Crystal; Space group; System; Method; Calculated highest occupied to lowest unoccupied eigenvalue gap [eV]; net spin magnetisation per cell [Bohr magnetons]; Largest local magnetic moment (spin contribution) [Bohr magnetons]
HfZrO4; I41md; neutral Zr-site vacancy (V_Zr), 48-atom host supercell; DSH; 3.821; 4; 0.878